Calculated properties

Formula & Space group & Case & Functional & Calculated band gap [eV] \\
\hline
Cs2LiYI6 & Fm-3m & +2% uniaxial strain along [110] & PBEsol & 2.89 \\
TiSnSSe$_3$ & No. 6 & - & optB86b-vdW & 0.00 \\
ZrSc$_2$Hg & No. 123 & in the unit cell of MgSc$_2$Zr & PBEsol & 0.00 \\
C$_{10}$H$_{16}$N$_2$O$_8$Pd & No. 1 & 0.5 GPa & r2SCANh & 3.82 \\
IrTi$_2$Ge$_2$ & No. 127 & - & r2SCAN & 0.00 \\
V$_2$AgScO$_7$ & No. 5 & - & DD-r2SCANH & 4.04 \\
CoCuMo & No. 11 & in the unit cell of MoIrCo & HSEsol & 0.00 \\
Ag2GeSSe2 & Cmc21 & - & HSE06 & 1.09 \\
MgMnCoPt & P-42m & +1% biaxial strain in the (100) plane & HSE06 & 0.00 \\
Na$_3$SbO$_4$ (sodium orthoantimonate) & No. 217 & - & r2SCAN & 2.88 \\
Ti$_{2}$NbWCo$_{4}$Al$_{4}$ & No. 8 & - & rSCAN & 0.00 \\
SiGe5N8 & Pm & +3.6% shear strain between [001] and [010] & M06-2X & 7.49 \\
Bi$_2$O$_2$Te (bismuth oxytelluride) & No. 139 & under biaxial strain of +2.4% in the (100) plane, other dimensions fixed & LDA & 0.00 \\
Sn$_3$TiS$_7$Se & No. 160 & [0001] axis strained uniaxially by +1% & B1WC & 1.34 \\
BaCa2Sn & Cmcm & - & WC & 0.00 \\
TlY$_2$RbSe$_4$ & No. 187 & biaxial ε$_∥$ = -1%, (11$\bar{2}$0) plane & HSE06 & 2.40 \\